Calculations on Al3Cr4Mo2C3 (space group #15) with r2SCAN meta-GGA yield a density of states at the Fermi level of 0.44 per eV per atom.
With r2SCAN meta-GGA, we obtain for La2Ni2Ge (space group C2/c) a density of states at the Fermi level of 0.40 per eV per atom.